Calculations on OOH on the (111) surface of rhodium precovered with 6.0 chlorine atoms per nm² (A = 1.01 nm²) with rev-vdW-DF2 (remark: an adsorbed state may be short-lived) yield a shortest O–Rh bond length between adsorbate and surface of 2.07 Å, an adsorbate O–O bond length of 1.49 Å and a length of the O–H bond in the adsorbed state of 1.00 Å.